DFT results

crystal	symmetry	system	theory	mean transverse strain [%]
Cd2HfTiO6	R3, no. 146	uniaxial strain ∥ [0001]: -1.5%	hybrid DFT (HSE06)	0.326